Calculated properties

Li4SiO4 (No. 63) by PBEsol => mean electron effective mass 0.62 m_e
HfCd2SiO6 (No. 8) by PBE => mean electron effective mass 0.31 m_e
Hf3ZrSe6S2, sheet by GLLB-SC => mean electron effective mass 0.39 m_e
gallium sulfide GaS (No. 166), free-standing 2D crystal, 2 layers by PBE+D3(BJ) => mean electron effective mass 0.20 m_e
GaAl5P3As3 (No. 8) by PBEsol (remark: doubtful) => mean electron effective mass 0.32 m_e
Mg2HfTiO6 (P4/mmm) by PBEsol => mean electron effective mass 0.27 m_e
Bi2Sr2O4BrCl (No. 38) by LDA => mean electron effective mass 0.60 m_e
Al2Ga2InPAs4 (No. 8) by PBE => mean electron effective mass 0.06 m_e
ordered Hf0.5Zr0.5Se2 (No. 12), free-standing 2D crystal, 1 layer by r2SCAN+rVV10 (remark: doubtful) => mean electron effective mass 0.35 m_e
Mo4SSe7 (Cm), sheet, 1 layer by r2SCAN+rVV10 => mean electron effective mass 0.51 m_e
ordered Cd0.5Zn0.5Br2 (No. 12) by PBE+D3 => mean electron effective mass 0.26 m_e
mercury aluminum indium selenide Hg2AlIn3Se8 (No. 5) by PBEsol => mean electron effective mass 0.09 m_e